First-principles data

When a Zn atom (bonded to 4 O; 3.02 Å from the defect) at an O vacancy holding two H (charge 0; as two H on metals; the missing O was bonded to 2 In and 1 Ga; nearest metals Ga at 1.8 Å, In at 2.1 Å, In at 2.5 Å, Ga at 3.0 Å and Zn at 3.0 Å) in amorphous phase of In-Ga-Zn-O with 2:3:1 cation stoichiometry is calculated with r²SCAN (remark: not checked against measurements; a learned potential made the glass; with the core hole its sign may differ), the initial-state Zn 1s core-level shift (CLS) from the mean Zn binding energy in the defect-free film is 0.24 eV and the defect-induced initial-state shift in the Zn 1s binding energy of the same atom is 0.10 eV.
We ran r²SCAN on a Zn atom (bonded to 4 O; 3.72 Å from the defect) at an O vacancy holding one H (charge +1; as H on metal; the missing O was bonded to 4 In; nearest metals In at 2.0 Å, In at 2.3 Å, In at 2.5 Å, In at 2.9 Å and Zn at 3.4 Å) in non-crystalline In-Zn oxide of metal composition In:Zn = 5:1 (remark: not checked against measurements; a learned potential made the glass; without the cell's charged background, about 0.2 eV higher per unit of positive charge; with the core hole its sign may differ) and found that its initial-state Zn 1s core-level shift (CLS) from the mean Zn binding energy in the defect-free film is 0.08 eV and its defect-induced initial-state shift in the Zn 1s binding energy of the same atom is 0.01 eV.
We ran r²SCAN on a Zn atom (neighbours O at 1.94, 1.97, 1.98 and 2.05 Å; nearest metal Zn at 2.49 Å; 3.64 Å from the defect) at interstitial H (charge +1; as a hydroxyl; nearest metals In at 2.6 Å, In at 2.7 Å, In at 2.7 Å, Zn at 2.8 Å and In at 2.9 Å) in non-crystalline In-Zn oxide of metal composition In:Zn = 2:1 (remark: not checked against measurements; a learned potential made the glass; includes a lasting rearrangement of the glass; without the cell's charged background, about 0.2 eV higher per unit of positive charge; with the core hole its sign may differ) and found that its initial-state Zn 1s core-level shift (CLS) from the mean Zn binding energy in the defect-free film is 0.49 eV and its defect-induced initial-state shift in the Zn 1s binding energy of the same atom is 0.24 eV.
When a Zn atom (bonded to 4 O; 3.88 Å from the defect) at an O vacancy (charge 0; the missing O was bonded to 1 Ga and 3 Zn; nearest metals Ga at 1.4 Å, Zn at 1.7 Å, Zn at 2.0 Å, Zn at 2.3 Å and Zn at 3.4 Å) in non-crystalline Ga-Zn oxide of metal composition Ga:Zn = 1:5 is calculated with r²SCAN (remark: not checked against measurements; a learned potential made the glass; with the core hole its sign may differ), the initial-state Zn 1s core-level shift (CLS) from the mean Zn binding energy in the defect-free film is 0.05 eV and the defect-induced initial-state shift in the Zn 1s binding energy of the same atom is 0.35 eV.
We ran r²SCAN on a Zn atom (bonded to 3 O and 1 H; to 4 O without the defect; 1.82 Å from the defect) at an O vacancy holding one H (charge +1; as H on metal; the missing O was bonded to 2 In and 2 Zn; nearest metals Zn at 1.9 Å, Zn at 1.9 Å, In at 2.1 Å, In at 2.5 Å and Zn at 3.7 Å) in amorphous phase of In-Ga-Zn-O with 3:1:1 cation stoichiometry (remark: not checked against measurements; a learned potential made the glass; without the cell's charged background, about 0.2 eV higher per unit of positive charge; with the core hole its sign may differ) and found that its initial-state Zn 1s core-level shift (CLS) from the mean Zn binding energy in the defect-free film is 0.72 eV and its defect-induced initial-state shift in the Zn 1s binding energy of the same atom is 0.86 eV.
When a Zn atom (with a share of the trapped electrons; neighbours O at 1.93, 2.10 and 2.25 Å; nearest metal Ga at 2.35 Å; 5.42 Å from the defect) at interstitial H (charge -1; as a hydroxyl; nearest metals Zn at 2.5 Å, Ga at 2.6 Å, Ga at 2.6 Å, Zn at 2.7 Å and Zn at 2.9 Å) in non-crystalline Ga-Zn oxide of metal composition Ga:Zn = 1:1 is calculated with r²SCAN (remark: not checked against measurements; a learned potential made the glass; metals trap two of the electrons; without the cell's charged background, about 0.2 eV higher per unit of positive charge; with the core hole its sign may differ), the initial-state Zn 1s core-level shift (CLS) from the mean Zn binding energy in the defect-free film is 0.56 eV and the defect-induced initial-state shift in the Zn 1s binding energy of the same atom is 0.46 eV.
When a Zn atom (with a share of the trapped electrons; neighbours O at 1.97, 2.09 and 2.10 Å; nearest metal Zn at 2.43 Å; 1.48 Å from the defect) at an O vacancy with one H 2.6 Å away (charge -1; as H on metal; the missing O was bonded to 4 Zn; the metals nearest to the vacant site are Zn at 1.5 Å, Zn at 1.6 Å, Zn at 1.8 Å, Zn at 2.1 Å and Zn at 3.5 Å) in non-crystalline Ga-Zn oxide of metal composition Ga:Zn = 1:2 is calculated with r²SCAN (remark: not checked against measurements; a learned potential made the glass; metals trap two of the electrons, and in HSE06 such forms are almost never as stable as charge +1; without the cell's charged background, about 0.2 eV higher per unit of positive charge; with the core hole its sign may differ), the initial-state Zn 1s core-level shift (CLS) from the mean Zn binding energy in the defect-free film is 0.70 eV and the defect-induced initial-state shift in the Zn 1s binding energy of the same atom is 0.64 eV.
We ran r²SCAN on a Zn atom (bonded to 4 O; 3.11 Å from the defect) at an O vacancy holding two H (charge +2; as one H on metal and a hydroxyl; the missing O was bonded to 1 In, 1 Ga and 1 Zn; nearest metals Ga at 1.7 Å, In at 2.3 Å, Zn at 2.4 Å, In at 3.3 Å and Zn at 3.4 Å) in amorphous phase of In-Ga-Zn-O with 2:1:2 cation stoichiometry (remark: not checked against measurements; a learned potential made the glass; without the cell's charged background, about 0.2 eV higher per unit of positive charge; with the core hole its sign may differ) and found that its initial-state Zn 1s core-level shift (CLS) from the mean Zn binding energy in the defect-free film is 0.17 eV and its defect-induced initial-state shift in the Zn 1s binding energy of the same atom is 0.05 eV.
We ran r²SCAN on a Zn atom (bonded to 5 O; to 4 O without the defect; 2.48 Å from the defect) at interstitial H (charge +1; as a hydroxyl; nearest metals Zn at 2.5 Å, In at 2.8 Å, In at 2.9 Å, In at 3.0 Å and In at 3.0 Å) in amorphous phase of In-Ga-Zn-O with 10:1:1 cation stoichiometry (remark: not checked against measurements; a learned potential made the glass; the structure isn't a minimum in HSE06; includes a lasting rearrangement of the glass; without the cell's charged background, about 0.2 eV higher per unit of positive charge; with the core hole its sign may differ) and found that its initial-state Zn 1s core-level shift (CLS) from the mean Zn binding energy in the defect-free film is -0.27 eV and its defect-induced initial-state shift in the Zn 1s binding energy of the same atom is -0.30 eV.
We ran r²SCAN on a Zn atom (bonded to 4 O; to 5 O without the defect; 2.28 Å from the defect) at interstitial H (charge +1; as a hydroxyl; nearest metals Zn at 2.3 Å, Zn at 2.4 Å, Zn at 2.8 Å, Zn at 2.8 Å and Zn at 2.8 Å) in non-crystalline In-Zn oxide of metal composition In:Zn = 1:5 (remark: not checked against measurements; a learned potential made the glass; without the cell's charged background, about 0.2 eV higher per unit of positive charge; with the core hole its sign may differ) and found that its initial-state Zn 1s core-level shift (CLS) from the mean Zn binding energy in the defect-free film is 0.24 eV and its defect-induced initial-state shift in the Zn 1s binding energy of the same atom is 0.33 eV.
We ran r²SCAN on a Zn atom (bonded to 4 O; 2.68 Å from the defect) at interstitial H (charge -1; as a hydroxyl; nearest metals In at 2.6 Å, Zn at 2.7 Å, In at 2.7 Å, Zn at 2.9 Å and Zn at 2.9 Å) in non-crystalline In-Zn oxide of metal composition In:Zn = 1:3 (remark: not checked against measurements; a learned potential made the glass; it may ionize in a larger cell; metals trap two of the electrons, and in HSE06 such forms are almost never as stable as charge +1; includes a lasting rearrangement of the glass; without the cell's charged background, about 0.2 eV higher per unit of positive charge; with the core hole its sign may differ) and found that its initial-state Zn 1s core-level shift (CLS) from the mean Zn binding energy in the defect-free film is -0.23 eV and its defect-induced initial-state shift in the Zn 1s binding energy of the same atom is -0.01 eV.
We ran r²SCAN on a Zn atom (bonded to 4 O; 3.26 Å from the defect) at interstitial H (charge +1; as a hydroxyl; nearest metals Zn at 2.4 Å, Ga at 2.4 Å, In at 2.4 Å, Zn at 2.6 Å and In at 2.7 Å) in amorphous phase of In-Ga-Zn-O with 2:1:3 cation stoichiometry (remark: not checked against measurements; a learned potential made the glass; includes a lasting rearrangement of the glass; without the cell's charged background, about 0.2 eV higher per unit of positive charge; with the core hole its sign may differ) and found that its initial-state Zn 1s core-level shift (CLS) from the mean Zn binding energy in the defect-free film is -0.30 eV and its defect-induced initial-state shift in the Zn 1s binding energy of the same atom is 0.05 eV.